First-principles data

With ωB97M-V/C-PCM//B3LYP-D4, we obtain for the silicon nitride wet-etch step in which water, aided by H3PO4, cleaves the Si-N bond of the model cluster Si(NH2)3-N(SiH3)2 in aqueous solution (associative pathway, 3 additional explicit waters, etchant concentration 1 mol/L) (remark: this method missed its lab check; in ωB97M-V/SMD it lies below a neighboring minimum, so is no barrier from that side) a relative Gibbs energy of TS5 (H transfer, 25 °C, separated reactants = 0) of -31.8 kJ mol⁻¹.
With ωB97M-V/C-PCM//B3LYP-D4, we obtain for Si–N bond scission in aqueous SiF3-N(CH3)SiH3, a molecular model of SiCN, by H2O with the aid of H3PO4 (associative pathway, 3 additional explicit waters, etchant concentration 1 mol/L) (remark: this method missed its lab check; no saddle was found, so a constrained structure stands in for it) a Gibbs free energy at 25 °C of the fifth transition structure (breaking Si–N bond) referenced to the infinitely separated reactants of 11.4 kJ mol⁻¹.
Calculations on the splitting of the germanium–oxygen bond of Ge(OH)F2-OSiH3, a cluster mimicking the oxide formed from SiGe, by a water molecule in aqueous solution (associative mechanism, in pure water, 3 extra water molecules treated explicitly) with ωB97M-V/SMD//B3LYP-D4 (remark: this method missed its lab check) yield a Gibbs free energy at 25 °C of the fifth transition structure (breaking Ge–O bond) referenced to the infinitely separated reactants of 11.9 kJ mol⁻¹ and a relative Gibbs energy of the post-reaction complex (25 °C, separated reactants as zero) of 1.8 kJ mol⁻¹.